With HSE06, we obtain for Hf4BiAsP2 [P-6m2] (remark: doubtful: it includes the strain energy of another functional's geometry) an E_form of -1.15 eV/atom. With PBEsol, we obtain for Zr2PdH2 [I4/mmm] an E_form of -0.62 eV/atom. Calculations on PtAl4Ge [P4/mmm] with HSE06 (remark: doubtful: it includes the strain energy of another functional's geometry) yield an E_form of -0.54 eV/atom. With rVV10, we obtain for Zr3S2Te4 [P3m1] an E_form of -1.12 eV/atom.